With r2SCAN, we obtain for an O atom (bonded to 2 Ga and 1 Zn; 2.41 Å from the defect) at interstitial H (charge -1; as H on metal; nearest metals Ga at 1.8 Å, In at 2.0 Å, Zn at 2.3 Å, Ga at 2.9 Å and In at 3.2 Å) in a-InGaZnO₄ (remark: such values missed their lab check; a learned potential made the glass; usually not the lowest form at this charge; includes a lasting rearrangement of the glass) a ¹⁷O QCC (C_Q) of 5.95 MHz and a quadrupolar asymmetry of 0.11.